Computed values

Within HSE06 hybrid DFT, the (110) surface of Z phase (CrNNb) (8.5-Å-thick slab) is found to have a calculated E$_{g}$ of 0.00 eV.
Within HSE06 hybrid DFT, Pd substituting for Si in HfNi2Si2 (I4/mmm) (5.56% Pd) is found to have a DOS within ~0.4 eV of E$_{F}$ of 0.386 states/eV per atom.
Within r2SCAN meta-GGA, a Zr-for-Bi substitution (site 2 of 3) in monoclinic Bi$_{3}$SbTe$_{6}$ (P2$_{1}$/m) (1/12 substitution) is found to have a cell parameter a of 13.12 Å, a lattice constant b of 4.408 Å, a cell length c of 13.45 Å, an average of the 6 shortest interatomic distances from the doping site of 2.949 Å and a relative variation of the volume per atom of -0.564 %.
RuNiSi (Pnma) was studied in optB86b-vdW (remark: doubtful: it includes the strain energy of another functional's geometry), where its formation energy per atom equals -0.50 eV/atom.
PdNi6 (R-3m) was studied in MACE-MPA-0 (machine-learned potential), where its atomic volume equals 11.7 Å³ per atom.
Within PBEsol+DMFT, orthorhombic Al$_{3}$Fe$_{5}$ (Cmmm) is found to have a calculated E$_{g}$ of 0.00 eV.
Within mTASK, an Ag-for-Cd substitution (site 1 of 2) in monoclinic CdMg$_{2}$O$_{4}$Zn (Pm) (1/4 substitution) is found to have a net spin magnetisation per cell of 1 μ_B and a maximum spin magnetic moment on a single atom of 0.343 μ_B.
Within r2SCAN+D3(BJ), an In-for-Cu substitution in η-carbide-type Cu$_{2}$OTi$_{4}$ (1/8 substitution) is found to have an energy of substitution of 0.83 eV.